Simulation summary

| Crystal | Symmetry | Functional | Result |
|---|---|---|---|
| Nd4Zn12PbSnGe4(102) slab | Pmm2 | r2SCAN | surface energy per unit area 0.87 J/m² |
| SnWO4 | I41/a | r2SCAN | net magnetization 0.00 μB/atom |